Sc2Y2GaSb5 (#166) / DFT (r2SCAN) / density of states N(E) averaged over approximately EF ± 0.2 eV 0.453 states/eV per atom
HfGaIr2 (#225) / DFT-PBEsol / density of states N(E) averaged over approximately EF ± 0.2 eV 1.022 states/eV per atom / average Fermi velocity 2.624 10⁵ m/s
Lu3O (P63/mcm) / hybrid DFT (HSE06) / density of states N(E) averaged over approximately EF ± 0.2 eV 0.666 states/eV per atom / Hill shear modulus 44.96 GPa / polycrystalline Young's modulus (Hill) 111.9 GPa / single-crystal elastic constant C11 125.3 GPa / single-crystal elastic constant C12 57.10 GPa / single-crystal elastic constant C13 34.57 GPa
Mg3Au2Zn (Cmmm) / DFT (r2SCAN) (remark: doubtful: the k-mesh, or the interpolation on it, may be too coarse) / density of states N(E) averaged over approximately EF ± 0.2 eV 0.252 states/eV per atom
MgCuSTe (#123), under 4.5 GPa pressure / PBEsol+D3(BJ) / density of states N(E) averaged over approximately EF ± 0.2 eV 0.365 states/eV per atom / average Fermi velocity 6.048 10⁵ m/s
UPAs (P4/nmm) / WC / density of states N(E) averaged over approximately EF ± 0.2 eV 1.482 states/eV per atom / spin polarisation in the vicinity of the Fermi level 68.20 % / maximum spin magnetic moment on a single atom 1.189 μ_B
NbPt (#10) / DFT-PBEsol / density of states N(E) averaged over approximately EF ± 0.2 eV 0.559 states/eV per atom
AgRu (#221) / vdW-DF2 / density of states N(E) averaged over approximately EF ± 0.2 eV 2.041 states/eV per atom / average Fermi velocity 2.844 10⁵ m/s / ΔE (vs. P4/mmm phase) 242.1 meV per atom
PdAuSn4 (#123) / MS-B86bl / density of states N(E) averaged over approximately EF ± 0.2 eV 0.389 states/eV per atom
InBi3Se2Te4 (Imm2) / DFT-PBEsol / density of states N(E) averaged over approximately EF ± 0.2 eV 0.557 states/eV per atom
MgPdRuGe2 (#119) / DFT (r2SCAN) / density of states N(E) averaged over approximately EF ± 0.2 eV 0.406 states/eV per atom
Pd4Ag2ZnCd (#123) / DFT (LDA) / density of states N(E) averaged over approximately EF ± 0.2 eV 0.249 states/eV per atom